Computed values

Formula & Space group & Theory & Energy of formation [eV/atom] \\
\hline
CrAg5 & Cmmm & PET-OMat-S (machine-learned potential) & 0.17 \\
cubic Cu₄LiTi & F4̄3m, No. 216 & GGA-PBEsol & 0.00 \\
Hf2Co & I4/mcm & LAK & -0.10 \\
Ir2PdSi2 & P4/mbm & HSE06 & -0.72 \\
IrSbP & P21/c & PET-OMat-S (machine-learned potential) & -0.57 \\
hexagonal Au₃BaGa₂ & P6/mmm, No. 191 & LDA & -0.50 \\
rhombohedral Cs₂N₂Te & R3̄m, No. 166 & PET-MAD-S 1.6+D3(BJ) (machine-learned potential) & -0.81 \\
monoclinic BeSe₂Zn & Cm, No. 8 & PET-MAD-S 1.6+D3(BJ) (machine-learned potential) & -0.89 \\